Calculated properties

When a Zn atom (bonded to 4 O and 1 H; to 4 O without the defect; 2.05 Å from the defect) at interstitial H (charge -1; as H on metal; nearest metals Zn at 1.7 Å, Ga at 2.0 Å, Zn at 2.0 Å, Ga at 3.1 Å and Zn at 3.2 Å) in non-crystalline In–Ga–Zn oxide with [In]:[Ga]:[Zn] = 2:1:2 is calculated with r²SCAN (remark: not checked against measurements; a learned potential made the glass; usually not the lowest form at this charge; without the cell's charged background, about 0.2 eV higher per unit of positive charge; with the core hole its sign may differ), the initial-state Zn 1s core-level binding energy shift relative to the Zn average in the defect-free film is 0.18 eV and the change in the atom's initial-state Zn 1s binding energy on introducing the defect is 0.11 eV. We ran HSE on a pair made of lanthanum substituting for hafnium and tungsten substituting for hafnium in monoclinic HfO2 (P21/c, monoclinic) (charge +2, spin 1/2, about C1 symmetry, nucleus: W with 7 O at 1.83 to 2.23 Å, part of the defect, 4.6 Å from the atom with the most spin) (remark: transition-metal guests' couplings missed their lab check; the PAW potential made test molecules' isotropic parts too large; the isotropic part lacks core polarization; in a test radical the isotropic part was over 25% off the all-electron value) and found that its tungsten-183 isotropic HFCC is -0.14 MHz. When rhenium substituting for indium in ordered In0.5Al0.5P (P-4m2, tetragonal) is calculated with HSE, the nearest-neighbor Re-P distance (charge state -1) is 2.32 angstrom and the off-center displacement of Re (charge state -1) is 0.02 angstrom. When scandium diffusion by exchange with a vacancy in Hf (P63/mmc, hexagonal) (Hf-site substitutional–vacancy pair, vacancy also on the Hf site) is calculated with RPBE on r2SCAN geometries (remark: not checked against measurements), the barrier to long-range 3D migration is 0.99 eV, the peak energy of the highest impurity–vacancy exchange step, measured from the most strongly bound impurity–vacancy pair is 0.78 eV and the binding energy of the solute–vacancy pair (positive values mean binding) is 0.01 eV. When NH2NH adsorbed on Ir(211) with an F precoverage of 12.8 nm⁻² (cell cross-section 1.09 nm^2) is calculated with rev-vdW-DF2 (remark: this method missed its lab check on clean surfaces), the formation energy relative to NH3(g) and H2(g) is -0.48 eV and the adsorption energy relative to that on the clean surface (positive = destabilized) is -0.54 eV. When hafnium substituting for aluminum near the interface of amorphous HfO2 on amorphous Al2O3 (1.1 Å from interface 1 in a-Al2O3, coordinated by 5 O) is calculated with r²SCAN (remark: one site in one model; one charge is only metastable; the glass itself may hold the carrier; the same calculation in HSE06 missed its lab check), the thermodynamic transition level ε(+1/0) relative to the valence band maximum of amorphous HfO2 is 4.39 eV. We ran ωB97X-D3(BJ) on the gas-phase ligand-transfer reaction leading from PtCl2(CO)2 + Al(N(CH3)2)3 to Pt(N(CH3)2)Cl(CO)2 + Al(N(CH3)2)2Cl and found that its distance between the Pt and Cl atoms of the reacting bond in the first reactant is 2.28 angstrom, its Mayer bond order of the first reactant's reacting platinum–chlorine bond is 0.81, its Hirshfeld partial charge on the Pt atom of the first reactant is 0.33 e, its d(Al–N) of the reacting bond in the second reactant is 1.78 angstrom, its BO_Mayer(Al–N) of the reacting bond in reactant 2 is 1.11 and its Hirshfeld charge at the Al center of the second reactant is 0.58 e. When a surface O atom (bonded to H and 3 Zn; donating an H bond to O; 1.7 Å below the adsorbate-free surface's top heavy atom) beside the adsorbed product of the step O-H* + TiCl4 → O-TiCl3* + HCl on hydroxylated wurtzite ZnO(10-10) (OH_t 3.0 nm⁻², OH_br 3.0 nm⁻², H2O 3.0 nm⁻²) (adsorption density 0.75 nm⁻²) is calculated with r2SCAN on r2SCAN+rVV10 geometries (remark: the product may have lower forms), the Q_Bader of O (ground state) is -1.32 e and the Bader charge on core-ionised O, counting the hole's positive charge is -0.85 e. When Co on Al's site in wurtzite AlN (P63mc) (charge +1, spin 5/2, about C3v symmetry, nucleus: Al with 4 N at 1.88 to 1.92 Å, 3.1 Å from the atom with the most spin, mean of 3 alike) is calculated with HSE (remark: the isotropic part lacks core polarization), the smallest-magnitude principal component of A(²⁷Al) is -1.07 MHz, the intermediate-magnitude principal value of the ²⁷Al hyperfine tensor is 1.22 MHz and the ²⁷Al principal hyperfine constant Aii (largest in magnitude) is -1.57 MHz. When Si2H6* → SiH3SiH2* + H* on Co/Si-terminated CoSi(100) with 3.2 Me-amd per nm² (1.56 nm² cell, Me-amd: N,N'-dimethylacetamidinate) is calculated with RPBE//rev-vdW-DF2 (remark: the layer rearranges into a lower form than its reference; the layer has a lower arrangement that the search missed), the Ea,rev (from separately adsorbed products) is 0.65 eV. We ran r2SCAN with semicore states on an O atom (bonded to 2 In and 2 Ga at 1.91 to 2.58 Å) in amorphous In-Ga oxide (In:Ga = 1:2) (defect-free, quenched sample 4) (remark: such values missed their lab check; a learned potential made the glass) and found that its ¹⁷O quadrupolar coupling constant C_Q is 3.10 MHz. We ran r2SCAN+rVV10//rev-vdW-DF2 on the reaction MoH2Cp2* → MoH2(Cp)* + (Cp)* on Si-terminated tetragonal MoSi2(112) precovered with 19.4 Mo per nm² (cell cross-section 1.65 nm^2) (remark: the same calculation in rev-vdW-DF2 missed its lab check on clean surfaces' barriers; an adsorbate's ring lies on the surface, and has nearly left its metal; an adsorbed state may be short-lived; the surface itself rearranges; DFT didn't follow the whole path) and found that its ETS − EIS, with the adsorbed reactant as initial state is 0.55 eV. When solid Al2Ni(acac)4(OiPr)4 (molecular crystal, space group Ccce, 2 formula units per primitive cell) is calculated with rev-vdW-DF2 (remark: this method missed its lab check on differences between like compounds; this functional's sublimation energies depend on the pseudopotentials), the sublimation energy excluding zero-point and thermal contributions is 192.9 kJ/mol, the solid-to-gas enthalpy change at 298 K is 190.6 kJ/mol, the intermolecular cohesive energy (molecules fixed in their crystal conformation) is 200.9 kJ/mol and the single-molecule energy change on optimisation in vacuo from the solid-state geometry is -8.1 kJ/mol. We ran r2SCAN + transition-state theory on a-Ga-Zn-O (Ga:Zn = 1:2) containing an H_i defect (156-atom supercell, sample 1) (remark: a learned potential made the glass; the activation energy is too high, to judge by measurements) and found that its log₁₀(D / cm² s⁻¹) in charge state +1 at 100 °C is -17.0, its log₁₀(D / cm² s⁻¹) in charge state +1 at 200 °C is -13.7, its log₁₀(D / cm² s⁻¹) in charge state +1 at 300 °C is -11.6 and its log₁₀(D / cm² s⁻¹) in charge state +1 at 400 °C is -10.1. We ran r2SCAN-D4/SMD//B3LYP-D4 on the aqueous cleavage of the Si-O bond of Si(OH)2-O in the ring Si(OH)2O(SiH2O)3 (a cluster model of SiO2) by H2F3⁻ (3 further explicit waters, etchant at 1 mol/L, associative path) (remark: this method missed its lab check) and found that its Gibbs energy change ΔG for forming the prereaction complex from the separated reactants at 25 °C is 3.2 kJ/mol, its Gibbs free energy of the first transition state (Si-F bond formation and H transfer) relative to the separated reactants at 25 °C is 31.1 kJ/mol, its G_rel of the intermediate (adduct, 25 °C, separated reactants as reference) is 26.7 kJ/mol, its relative Gibbs energy of TS2 (Si-O cleavage and H transfer, 25 °C, separated reactants = 0) is 27.2 kJ/mol and its ΔGPC relative to isolated reactants (T = 25 °C) is -6.0 kJ/mol. We ran HSE on a pair made of molybdenum substituting for indium and interstitial fluorine in bixbyite In2O3 (Ia-3, cubic) (charge 0, spin 1, on the In site with 6 O at a mean 2.19 Å, about C1 symmetry, nucleus: F with 1 Mo at 2.07 Å, 2 In at 2.23 to 2.31 Å and 2 O at 2.33 to 2.37 Å, part of the defect, 2.07 Å from the atom with the most spin) (remark: in a test radical the isotropic part was over 25% off the all-electron value) and found that its smallest-magnitude principal value of the ¹⁹F hyperfine tensor is -1.06 MHz, its principal fluorine-19 hyperfine coupling of intermediate magnitude is -14.7 MHz, its ¹⁹F principal hyperfine coupling constant (largest in magnitude) is 30.1 MHz and its core-polarization contribution to the isotropic ¹⁹F hyperfine constant is -1.27 MHz.